Formula  Space group  System  Theory  Dimensionless figure of merit at 600 K, optimized over hole concentration, with the phonon thermal conductivity scaled from 300 K
Zn2TeS  Cm  -  derived from AMSET without the carriers' screening of phonons (r2SCAN's bands fitted to HSE06's, with spin-orbit coupling), and from the phonons' Boltzmann equation (r2SCAN)  0.128
Ag2Ga2TeSe3  C2  -  derived from AMSET without the carriers' screening of phonons (r2SCAN's bands fitted to HSE06's, with spin-orbit coupling), and from the phonons' Boltzmann equation (r2SCAN)  0.75
K2ZnSe2  Ibam  -  derived from AMSET without the carriers' screening of phonons (r2SCAN's bands fitted to HSE06's, with spin-orbit coupling), and from the phonons' Boltzmann equation (r2SCAN+rVV10)  0.142
Cu2Al2Te3Se  C2  -  derived from AMSET without the carriers' screening of phonons (r2SCAN's bands fitted to HSE06's, with spin-orbit coupling), and from the phonons' Boltzmann equation (r2SCAN+rVV10)  0.263
K2PtSe2  Immm  -  derived from AMSET without the carriers' screening of phonons (r2SCAN's bands fitted to HSE06's, with spin-orbit coupling), and from the phonons' Boltzmann equation (r2SCAN+rVV10)  0.374
RaNb8O14  Pbam  -  derived from AMSET without the carriers' screening of phonons (r2SCAN's bands fitted to HSE06's, with spin-orbit coupling), and from the phonons' Boltzmann equation (r2SCAN)  0.057
CdAlSbSe  R3m  -  derived from AMSET without the carriers' screening of phonons (r2SCAN's bands fitted to HSE06's, with spin-orbit coupling), and from the phonons' Boltzmann equation (r2SCAN+rVV10)  0.103
Sc2O3  R-3c  -  derived from AMSET without the carriers' screening of phonons (r2SCAN's bands fitted to HSE06's, with spin-orbit coupling), and from the phonons' Boltzmann equation (r2SCAN)  0.0416
SrAlSiN3  Cc  temperature: 600, bands: hse06, carriers: holes, doping: 19  derived from AMSET without the carriers' screening of phonons (r2SCAN's bands fitted to HSE06's, with spin-orbit coupling), and from the phonons' Boltzmann equation (r2SCAN)  0.0197
Zn2VN3  Cmc21  -  derived from AMSET without the carriers' screening of phonons (r2SCAN's bands fitted to HSE06's, with spin-orbit coupling), and from the phonons' Boltzmann equation (r2SCAN)  0.0409
LiZn2InTe4  I-42m  -  derived from AMSET without the carriers' screening of phonons (r2SCAN's bands fitted to HSE06's, with spin-orbit coupling), and from the phonons' Boltzmann equation (r2SCAN+rVV10)  0.213
AgGaGeS4  P1  -  derived from AMSET without the carriers' screening of phonons (r2SCAN's bands fitted to HSE06's, with spin-orbit coupling), and from the phonons' Boltzmann equation (r2SCAN)  0.155